Simulation summary

Within HSE06, an O vacancy near the interface of SiO2 on strain-relaxed Si0.25Ge0.75(001) (site in the amorphous SiO2 film, 4.0 Å off interface 1, CN = 2 (Si)) (remark: one site in one model; one charge is only metastable; not converged with the cell's size; this method missed its lab check) is found to have a trap energy ET − EV for the +2/+1 transition, with respect to the Si0.25Ge0.75 valence band of -0.78 eV, a distance below the Si0.25Ge0.75 CBM of the Fermi level at which charge states +2 and +1 have equal formation energy of 1.61 eV, an Et − Ev (+2/+1), a-SiO2 of 3.58 eV, an E_CBM(a-SiO2) − ε(+2/+1) of 3.90 eV, a trap energy ET − EV for the +2/0 transition, with respect to the Si0.25Ge0.75 valence band of -1.79 eV and a distance below the Si0.25Ge0.75 CBM of the Fermi level at which charge states +2 and 0 have equal formation energy of 2.62 eV.